DFT results

1. a-In–Ga–Zn–O with cation ratio In:Ga:Zn = 2:1:3, Zn atom (bonded to 4 O at 1.92 to 2.00 Å), defect-free, quenched sample 7: HSE06 on r²SCAN geometries (remark: such values missed their lab check; a learned potential made the glass) ⁶⁷Zn quadrupole coupling C_Q (eQV_zz/h) -13.0 MHz
2. amorphous In-Zn-O with In:Zn = 1:5, Zn atom (bonded to 3 O at 1.84 to 1.97 Å), defect-free, quenched sample 6: HSE06 on r²SCAN geometries (remark: such values missed their lab check; a learned potential made the glass) ⁶⁷Zn quadrupole coupling C_Q (eQV_zz/h) 52.4 MHz
3. amorphous In-Ga-Zn oxide (In:Ga:Zn = 1:2:1), Zn atom (bonded to 5 O; 3.45 Å from the defect) at interstitial H (charge -1; as H on metal; nearest metals Ga at 1.5 Å, Ga at 2.6 Å, Ga at 2.8 Å, Ga at 3.4 Å and Zn at 3.4 Å): HSE06 on r²SCAN geometries (remark: such values missed their lab check; a learned potential made the glass; usually not the lowest form at this charge; includes a lasting rearrangement of the glass) ⁶⁷Zn quadrupole coupling C_Q (eQV_zz/h) 24.7 MHz
4. amorphous In-Zn-O with In:Zn = 1:3, Zn atom (bonded to 4 O; 2.53 Å from the defect) at an O vacancy with one H 3.2 Å away (charge -1; as H on metal; the missing O was bonded to 4 Zn; the metals nearest to the vacant site are Zn at 1.5 Å, Zn at 1.6 Å, Zn at 2.0 Å, Zn at 2.7 Å and Zn at 3.2 Å): HSE06 on r²SCAN geometries (remark: such values missed their lab check; a learned potential made the glass; it may ionize in a larger cell; metals trap two of the electrons, and in HSE06 such forms are almost never as stable as charge +1) ⁶⁷Zn quadrupole coupling C_Q (eQV_zz/h) 20.2 MHz
5. amorphous In-Zn-O with In:Zn = 2:1, Zn atom (bonded to 4 O at 1.88 to 2.06 Å), defect-free, quenched sample 8: r2SCAN meta-GGA (remark: such values missed their lab check; a learned potential made the glass) ⁶⁷Zn quadrupole coupling C_Q (eQV_zz/h) -22.9 MHz, η (EFG) 0.71
6. amorphous In-Ga-Zn oxide (In:Ga:Zn = 1:1:4), Zn atom (bonded to 4 O; 3.69 Å from the defect) at an O vacancy with one H 2.9 Å away (charge -1; as H on metal; the missing O was bonded to 4 Zn; the metals nearest to the vacant site are Zn at 1.1 Å, Zn at 1.6 Å, Zn at 2.2 Å, Zn at 3.2 Å and Zn at 3.3 Å): LAK on r²SCAN geometries (remark: such values missed their lab check; a learned potential made the glass; metals trap two of the electrons, and in HSE06 such forms are almost never as stable as charge +1; includes a lasting rearrangement of the glass) ⁶⁷Zn quadrupole coupling C_Q (eQV_zz/h) -23.1 MHz
7. amorphous In-Ga-Zn oxide (In:Ga:Zn = 1:4:1), Zn atom (neighbours O at 1.91, 1.97, 2.02 and 2.13 Å; nearest metal In at 3.09 Å; 1.99 Å from the defect) at an O vacancy (charge +2; the missing O was bonded to 2 Ga and 1 Zn; nearest metals Zn at 2.0 Å, Ga at 2.4 Å, Ga at 3.0 Å, Zn at 3.5 Å and In at 3.6 Å): LAK on r²SCAN geometries (remark: such values missed their lab check; a learned potential made the glass) ⁶⁷Zn quadrupole coupling C_Q (eQV_zz/h) 51.5 MHz, η (EFG) 0.29
8. amorphous Ga-Zn oxide (Ga:Zn = 1:2), Zn atom (bonded to 4 O; to 5 O without the defect; 2.42 Å from the defect) at an O vacancy holding two H (charge 0; as two H on metals; the missing O was bonded to 1 Ga and 3 Zn; nearest metals Ga at 1.7 Å, Zn at 2.2 Å, Zn at 2.4 Å, Zn at 2.5 Å and Zn at 3.3 Å): LAK on r²SCAN geometries (remark: such values missed their lab check; a learned potential made the glass; includes a lasting rearrangement of the glass) ⁶⁷Zn quadrupole coupling C_Q (eQV_zz/h) 23.5 MHz
9. a-In–Ga–Zn–O with cation ratio In:Ga:Zn = 5:1:3, Zn atom (bonded to 4 O; 3.25 Å from the defect) at interstitial H (charge +1; as a hydroxyl; nearest metals Zn at 2.6 Å, In at 2.6 Å, In at 2.7 Å, In at 2.7 Å and In at 2.8 Å): LAK on r²SCAN geometries (remark: such values missed their lab check; a learned potential made the glass) ⁶⁷Zn quadrupole coupling C_Q (eQV_zz/h) -18.0 MHz
10. amorphous Ga-Zn-O with Ga:Zn = 5:1, Zn atom (bonded to 4 O; 2.49 Å from the defect) at an O vacancy holding two H (charge +2; as one H on metal and a hydroxyl; the missing O was bonded to 2 Ga and 1 Zn; nearest metals Ga at 1.8 Å, Ga at 2.1 Å, Zn at 2.5 Å, Ga at 2.9 Å and Ga at 3.1 Å): LAK on r²SCAN geometries (remark: such values missed their lab check; a learned potential made the glass) ⁶⁷Zn quadrupole coupling C_Q (eQV_zz/h) 41.9 MHz
11. amorphous In-Ga-Zn oxide (In:Ga:Zn = 5:1:6), Zn atom (bonded to 4 O at 1.90 to 2.13 Å), defect-free, quenched sample 5: r2SCAN meta-GGA (remark: such values missed their lab check; a learned potential made the glass) ⁶⁷Zn quadrupole coupling C_Q (eQV_zz/h) 24.8 MHz, η (EFG) 0.65
12. amorphous Ga-Zn-O with Ga:Zn = 1:5, Zn atom (bonded to 4 O; 3.61 Å from the defect) at an O vacancy with one H 2.5 Å away (charge -1; as H on metal; the missing O was bonded to 1 Ga and 3 Zn; the metals nearest to the vacant site are Ga at 1.6 Å, Zn at 1.6 Å, Zn at 1.7 Å, Zn at 2.5 Å and Ga at 3.2 Å): HSE06 on r²SCAN geometries (remark: such values missed their lab check; a learned potential made the glass; metals trap two of the electrons, and in HSE06 such forms are almost never as stable as charge +1) ⁶⁷Zn quadrupole coupling C_Q (eQV_zz/h) -23.2 MHz
13. a-In–Ga–Zn–O with cation ratio In:Ga:Zn = 10:1:1, Zn atom (bonded to 4 O; 3.83 Å from the defect) at interstitial H (charge -1; as H on metal; nearest metals In at 1.9 Å, In at 2.0 Å, Zn at 2.5 Å, In at 3.0 Å and In at 3.6 Å): HSE06 on r²SCAN geometries (remark: such values missed their lab check; a learned potential made the glass; usually not the lowest form at this charge) ⁶⁷Zn quadrupole coupling C_Q (eQV_zz/h) 19.8 MHz
14. a-In–Ga–Zn–O with cation ratio In:Ga:Zn = 2:1:2, Zn atom (bonded to 3 O; to 4 O without the defect; 1.66 Å from the defect) at an O vacancy with one H 2.1 Å away (charge -1; as H on metal; the missing O was bonded to 3 In and 1 Zn; the metals nearest to the vacant site are Zn at 1.7 Å, In at 1.7 Å, In at 2.1 Å, In at 2.6 Å and Zn at 3.6 Å): HSE06 on r²SCAN geometries (remark: such values missed their lab check; a learned potential made the glass; it may ionize in a larger cell; metals trap two of the electrons, and in HSE06 such forms are almost never as stable as charge +1) ⁶⁷Zn quadrupole coupling C_Q (eQV_zz/h) 17.0 MHz
15. a-In–Ga–Zn–O with cation ratio In:Ga:Zn = 1:3:6, Zn atom (bonded to 5 O; 3.21 Å from the defect) at an O vacancy (charge 0; the missing O was bonded to 1 Ga and 3 Zn; nearest metals Zn at 1.5 Å, Ga at 2.2 Å, Zn at 2.4 Å, Zn at 2.6 Å and Ga at 3.1 Å): r2SCAN meta-GGA (remark: such values missed their lab check; a learned potential made the glass; it may ionize in a larger cell) ⁶⁷Zn quadrupole coupling C_Q (eQV_zz/h) 13.5 MHz, η (EFG) 0.65
16. amorphous In-Zn oxide (In:Zn = 1:1), Zn atom (bonded to 4 O; 2.84 Å from the defect) at interstitial H (charge -1; as H on metal; nearest metals Zn at 1.6 Å, In at 2.0 Å, In at 2.7 Å, Zn at 2.7 Å and Zn at 2.8 Å): LAK on r²SCAN geometries (remark: such values missed their lab check; a learned potential made the glass; usually not the lowest form at this charge; includes a lasting rearrangement of the glass) ⁶⁷Zn quadrupole coupling C_Q (eQV_zz/h) 23.0 MHz
17. a-In–Ga–Zn–O with cation ratio In:Ga:Zn = 3:2:1, Zn atom (bonded to 5 O; 3.48 Å from the defect) at an O vacancy (charge +2; the missing O was bonded to 1 In, 2 Ga and 1 Zn; nearest metals In at 2.3 Å, Ga at 2.3 Å, Ga at 2.4 Å, Zn at 2.9 Å and Ga at 3.0 Å): r2SCAN meta-GGA (remark: such values missed their lab check; a learned potential made the glass; the sign means little, as η is near 1) ⁶⁷Zn quadrupole coupling C_Q (eQV_zz/h) -14.4 MHz, η (EFG) 0.92
18. a-In–Ga–Zn–O with cation ratio In:Ga:Zn = 2:3:1, Zn atom (bonded to 5 O at 1.99 to 2.23 Å), defect-free, quenched sample 7: HSE06 on r²SCAN geometries (remark: such values missed their lab check; a learned potential made the glass) ⁶⁷Zn quadrupole coupling C_Q (eQV_zz/h) 11.1 MHz
19. amorphous In-Zn oxide (In:Zn = 1:2), Zn atom (bonded to 4 O at 1.96 to 2.02 Å), defect-free, quenched sample 3: r2SCAN meta-GGA (remark: such values missed their lab check; a learned potential made the glass; the sign means little, as η is near 1) ⁶⁷Zn quadrupole coupling C_Q (eQV_zz/h) 11.3 MHz, η (EFG) 0.90
20. a-In–Ga–Zn–O with cation ratio In:Ga:Zn = 3:1:1, Zn atom (bonded to 4 O at 1.92 to 1.97 Å), defect-free, quenched sample 5: HSE06 on r²SCAN geometries (remark: such values missed their lab check; a learned potential made the glass; the sign means little, as η is near 1) ⁶⁷Zn quadrupole coupling C_Q (eQV_zz/h) -8.0 MHz
21. a-In–Ga–Zn–O with cation ratio In:Ga:Zn = 1:3:2, Zn atom (bonded to 5 O at 1.97 to 2.27 Å), defect-free, quenched sample 6: HSE06 on r²SCAN geometries (remark: such values missed their lab check; a learned potential made the glass) ⁶⁷Zn quadrupole coupling C_Q (eQV_zz/h) 22.8 MHz
22. amorphous Ga-Zn-O with Ga:Zn = 1:1, Zn atom (bonded to 3 O and 1 H; to 4 O without the defect; 1.78 Å from the defect) at an O vacancy holding one H (charge +1; as H on metal; the missing O was bonded to 2 Ga and 1 Zn; nearest metals Zn at 1.9 Å, Ga at 2.0 Å, Ga at 3.1 Å, Zn at 3.3 Å and Zn at 3.5 Å): LAK on r²SCAN geometries (remark: such values missed their lab check; a learned potential made the glass) ⁶⁷Zn quadrupole coupling C_Q (eQV_zz/h) 17.1 MHz
23. amorphous InGaZnO4 (cooled at 270 K/ps), Zn atom (bonded to 4 O; 3.18 Å from the defect) at interstitial H (charge +1; as a hydroxyl; nearest metals Zn at 2.3 Å, Zn at 2.6 Å, In at 2.7 Å, Ga at 2.7 Å and Zn at 2.7 Å): r2SCAN meta-GGA (remark: such values missed their lab check; a learned potential made the glass) ⁶⁷Zn quadrupole coupling C_Q (eQV_zz/h) 25.9 MHz, η (EFG) 0.49
24. a-In–Ga–Zn–O with cation ratio In:Ga:Zn = 1:1:2, Zn atom (bonded to 4 O; 2.86 Å from the defect) at an O vacancy (charge +2; the missing O was bonded to 4 Zn; nearest metals Zn at 1.9 Å, Zn at 2.2 Å, Zn at 2.4 Å, Zn at 2.7 Å and Zn at 2.9 Å): LAK on r²SCAN geometries (remark: such values missed their lab check; a learned potential made the glass) ⁶⁷Zn quadrupole coupling C_Q (eQV_zz/h) 21.4 MHz
25. amorphous Ga-Zn-O with Ga:Zn = 2:1, Zn atom (bonded to 3 O at 1.83 to 1.90 Å), defect-free, quenched sample 6: r2SCAN meta-GGA (remark: such values missed their lab check; a learned potential made the glass) ⁶⁷Zn quadrupole coupling C_Q (eQV_zz/h) 60.2 MHz, η (EFG) 0.34